Calculated properties

Q: What does DFT-LDA give for a neutral palladium antisite on the gallium site in tetragonal RhPdGa [I4mm] (27-atom cell, chemical potentials of the pure elements) (remark: doubtful: it includes the strain energy of another functional's geometry)?
A: The E_f is 1.70 eV.

Q: What does hybrid DFT (HSE06) give for a neutral copper interstitial defect in orthorhombic MgMoO4 [Cmcm] (36-atom cell, chemical potentials of the pure elements)?
A: The E_f is 2.07 eV.

Task: estimate the PET-OMat-S (machine-learned potential) result for a neutral Sb vacancy (site 1 of 5) in Ga6PSb5 [Pm] (24-atom cell, from the pure elements).
Answer: E_f 2.34 eV

Task: estimate the HSE06+D3(BJ) result for a neutral Se vacancy (site 8 of 8) in Hf2ZrTiSe8 [P1] (24-atom cell, from the pure elements) (remark: doubtful: it includes the strain energy of another functional's geometry).
Answer: E_f 4.06 eV

Q: What does DFT (PBEsol) give for a neutral Hf-on-P antisite in HfPd2P2 [P-3m1] (30-atom cell, from the pure elements)?
A: The E_f is 2.18 eV.

Task: estimate the DFT-LDA result for a neutral oxygen interstitial defect in monoclinic La3Co2Sn7 [P2/m] (24-atom cell, chemical potentials of the pure elements) (remark: doubtful: it includes the strain energy of another functional's geometry).
Answer: E_f -3.83 eV

Task: estimate the DFT (PBEsol) result for a neutral indium-site vacancy (site 3 of 3) in monoclinic In3Ga2AlP6 [Pm] (24-atom cell, chemical potentials of the pure elements).
Answer: E_f 4.07 eV

Task: estimate the DFT-LDA result for a neutral hydrogen interstitial defect in hexagonal Ti3InN2 [P6_3/mmc] (48-atom cell, chemical potentials of the pure elements) (remark: doubtful: it includes the strain energy of another functional's geometry).
Answer: E_f 0.05 eV

Q: What does DFT-LDA give for a neutral nickel-site vacancy (site 3 of 7) in monoclinic CoNi7Ge4 [Pm] (24-atom cell, chemical potentials of the pure elements) (remark: doubtful: it includes the strain energy of another functional's geometry)?
A: The E_f is 0.84 eV.

Q: What does MS-B86bl give for a neutral vanadium antisite on the tantalum site (site 1 of 3) in tetragonal Ta3V4Sn [P4/mmm] (32-atom cell, chemical potentials of the pure elements) (remark: doubtful: it includes the strain energy of another functional's geometry)?
A: The E_f is 0.15 eV.

Q: What does hybrid DFT (HSE06) give for a neutral Ge-on-Ir antisite (site 3 of 3) in Sr2Ir4GeSb3 [P-4m2] (30-atom cell, from the pure elements) (remark: doubtful: it includes the strain energy of another functional's geometry)?
A: The E_f is 1.15 eV.

Task: estimate the hybrid DFT (HSE06) result for a neutral molybdenum-site vacancy (next to 8 Mo and 4 Pt) in tetragonal Mo6CoPt [P4/mmm] (32-atom cell, chemical potentials of the pure elements) (remark: doubtful: it includes the strain energy of another functional's geometry).
Answer: E_f 2.37 eV

Task: estimate the rev-vdW-DF2 result for a neutral Ba interstitial in Ba8Rh3Ag [R-3m] (24-atom cell, from the pure elements) (remark: doubtful: it includes the strain energy of another functional's geometry).
Answer: E_f 0.93 eV

Task: estimate the hybrid DFT (HSE06) result for a neutral B vacancy (site 5 of 5) in Ga2B5P6Sb [R3m] (42-atom cell, from the pure elements) (remark: doubtful: it includes the strain energy of another functional's geometry).
Answer: E_f 1.45 eV

Q: What does r2SCAN+D3(BJ) give for a neutral Mg vacancy (11-fold site) in SrMg6Au4 [P-6m2] (33-atom cell, from the pure elements)?
A: The E_f is 1.65 eV.

Task: estimate the SevenNet-l3i5 (machine-learned potential) result for a neutral lanthanum antisite on the nickel site (site 2 of 3) in tetragonal La2Ni4GeSi3 [P-4m2] (30-atom cell, chemical potentials of the pure elements).
Answer: E_f 3.37 eV

Task: estimate the PET-OMAD-S (machine-learned potential) result for a neutral arsenic-site vacancy (next to 2 Hf, 3 La and 1 Zn) in monoclinic LaZnHfAs3 [P2_1/m] (24-atom cell, chemical potentials of the pure elements).
Answer: E_f 2.11 eV

Task: estimate the DFT (r2SCAN) result for a neutral In vacancy in Mg5ZnIn2 [C2/m] (32-atom cell, from the pure elements).
Answer: E_f 0.78 eV

Task: estimate the r2SCAN+rVV10 result for a neutral helium interstitial defect in orthorhombic Mg2TiSiN4 [Pmn2_1] (32-atom cell, chemical potentials of the pure elements).
Answer: E_f 1.35 eV

Task: estimate the rVV10 result for a neutral Ge interstitial in Sc2Ge2Te5 [R3m] (36-atom cell, from the pure elements).
Answer: E_f 0.90 eV

Q: What does hybrid DFT (HSE06) give for a neutral yttrium antisite on the scandium site in tetragonal YScRhPt [P4mm] (32-atom cell, chemical potentials of the pure elements) (remark: doubtful: it includes the strain energy of another functional's geometry)?
A: The E_f is 0.31 eV.

Q: What does rVV10 give for a neutral scandium-site vacancy (site 1 of 2) in monoclinic Sc2BiSbTe6 [Cm] (30-atom cell, chemical potentials of the pure elements) (remark: doubtful)?
A: The E_f is 4.64 eV.

Task: estimate the DFT (PBEsol) result for a neutral Sn vacancy in SrRh6Sn3As [P-6m2] (33-atom cell, from the pure elements).
Answer: E_f 3.68 eV

Task: estimate the PET-MAD-S 1.6+D3(BJ) (machine-learned potential) result for a neutral zirconium-site vacancy in orthorhombic Zr2Br5Cl [Amm2] (32-atom cell, chemical potentials of the pure elements).
Answer: E_f 1.68 eV